First-principles data

Task: estimate the r²SCAN+rVV10 result for a 5-layer stack of InSe in AbbA CaaC BccB CaaC AbbA stacking (site order: bottom to top, uppercase = anion) (remark: not checked against measurements).
Answer: site-averaged electrostatic potential difference φ_5 − φ_4 (layers indexed bottom to top) -15.4 mV and interlayer electron transfer from layer 4 up to layer 5 0.42 ×10¹² cm⁻²